DFT results

r2SCAN on r2SCAN+rVV10 geometries gives the reaction Si-CH3 + H2O → Si-OH + CH4 of one molecule with one Si-CH3 bond in hydrogenated amorphous silicon carbide (SiC:H) with 42% H (modelled as Si40C44H60) (at one 1.89 Å bond picked for a low product, with the attacked Si bonded to 3 C and 1 Si, and the leaving C to 3 H and 1 Si at angles of 107°, 107° and 119° to the bond) (remark: not checked against measurements; the glass is a bond-switching model) a reactant complex energy with respect to the isolated molecule and the empty glass of 0.66 eV.
transition-state theory on optB88-vdW//r2SCAN+rVV10 predicts that the reaction Hf(NMe2)4 → C8H23HfN4* + H* (by C-H scission; Hf(NMe2)4 = tetrakis(dimethylamido)hafnium) at a full inhibitor layer of 3-hexyne (bound by hexyne → C6H9* + ½ H2; 2.7 per nm²) on bare Cu(111) (1.48 nm² cell, gas at 10 Pa) (remark: not checked against measurements; a product has no bond to the surface, and might desorb; an unconfirmed saddle; assumes that the H is carried off; the inhibitors move aside, over an unknown barrier; with estimated vibrations) has a log10(r_net / s⁻¹) per site at 150 °C, competing reactions neglected of -14.3, a log10(r_net / s⁻¹) per site at 250 °C, competing reactions neglected of -12.6 and a log10(r_net / s⁻¹) per site at 350 °C, competing reactions neglected of -11.5.
ωB97M-V//PBE0-D3(BJ) predicts that the gas-phase reaction In(OEt)3 → InH(OEt)2 + MeCHO (remark: not checked against measurements) has an enthalpy of activation at 298 K (one step) of 124.7 kJ/mol, a one-step free-energy barrier, ΔG‡, at T = 298 K and p = 1 bar of 126 kJ/mol, a one-step free-energy barrier, ΔG‡, at T = 500 K and p = 1 bar of 125 kJ/mol and a one-step free-energy barrier, ΔG‡, at T = 700 K and p = 1 bar of 125 kJ/mol.
r2SCAN+rVV10 gives a Hf atom (in C9H17HfN2; bonded to 2 N and 5 C, and to 3 O of the surface) of the adsorbed product of the step HfCp(NMe2)3 → Hf(C5H5)(NMe2)2* + NMe2* on clean m-HfO2(-111) (coverage 0.76 × 10¹⁴ cm⁻²) (remark: the product may have lower forms) a Δz above the uppermost heavy atom of the adsorbate-free surface of 1.2 Å.
LDA on r2SCAN geometries predicts that 1/2[1-10](110) slip in CTi (space group Fm-3m) (εzz = −3% (z ∥ plane normal), enthalpy at the corresponding fixed σzz) (remark: not checked against measurements) has an unstable SFE with out-of-plane relaxation only of 3472 mJ/m².
RPBE ΔSCF on r2SCAN+rVV10 geometries predicts that a Cl atom (bonded to 3 Ir of the surface; one of 2 alike) of reacted SOCl2 (split into OS (on Ir) and 2 × Cl (on Ir)) on bare Ir(111) (coverage 0.98 per nm²) (remark: not checked against measurements; other products may be lower) has a ΔBE(Cl 2p3/2) vs. Cl bonded to S in SOCl2(g) (adsorbate-free surface work function Φ added) of -2.19 eV.
transition-state theory on r2SCAN+rVV10 gives H2O adsorbed on a full inhibitor layer of trimethoxy(propyl)silane (bound by Si(nPr)(OMe)3 → SiC5H13O2* + CH2O* + ½ H2; 2.0 per nm²) on pristine Mo(110) (1.54 nm² slab cell, gas phase at 10 Pa) (remark: this method missed its lab check on layers' densities and losses) a log10(equilibrium coverage) of the molecularly adsorbed species at 250 °C, as a fraction of sites and with reactions neglected of -6.9.
PBEsol predicts that perovskite-phase LaScO3 (single-domain (001) film, 0% biaxial epitaxial strain, Pnma, apc ≤ bpc, at 0 K and constant strain) (remark: not checked against measurements) has an isotropic average of the static dielectric tensor of 31.7, a zero-frequency dielectric constant for E ⊥ film plane of 31.1, a static dielectric constant along a of 31.1, a b-axis static dielectric constant of 32.9 and a static εr along c of 31.0.
r2SCAN+rVV10 gives the reaction Ta(NtBu)(NMe2)3 → C10H26N4Ta* + H* (by C-H scission; Ta(NtBu)(NMe2)3 = (tert-butylimido)tris(dimethylamido)tantalum) on pristine Ru(0001) (lateral cell area: 1.01 nm²) (remark: crowded by its periodic images) a C–H separation at the saddle point for the bond that breaks of 1.50 Å, a lower bound on the imaginary frequency of the transition state of 960 cm⁻¹ and a zero-point energy correction to the transition-state energy relative to the separated reactants of -0.17 eV.
PBEsol on HSE06 geometries predicts that arsenic at the oxygen position (As_O) in monoclinic O2Zr (space group P21/c) (charge 0, spin 1/2, on the O site with 3 Zr at a mean 2.09 Å, about C1 symmetry, nucleus: Zr with 6 O at 2.03 to 2.27 Å and 1 As at 2.83 Å, 2.83 Å from the atom with the most spin) (remark: this charge is never the stable one; the isotropic part lacks core polarization) has a ⁹¹Zr anisotropic hyperfine coupling constant b (A∥ = a + 2b) of -3.22 MHz.
PBE0-D3(BJ) on r2SCAN+rVV10 geometries predicts that the reaction Al-O + NH3 → Al-NH2 + H-O of one molecule with one Al-O bond in amorphous Al2O3 (at one 1.82 Å bond picked as typical, with the attacked Al bonded to 5 O, and the leaving O to 3 Al at angles of 118° and 132° to the bond) (remark: not checked against measurements; a learned potential made the glass; other bonds change too; the search is unsure in glasses with a metal) has a reactant complex energy with respect to the isolated molecule and the empty glass of 1.54 eV.
RPBE on r2SCAN geometries gives an extra Sn atom in amorphous Ta75Si25 (relaxed from the largest voids, mean over sites) (remark: not checked against measurements; a learned potential made the glass) a formation energy with μ_Sn = E(bulk Sn) of 2.10 eV.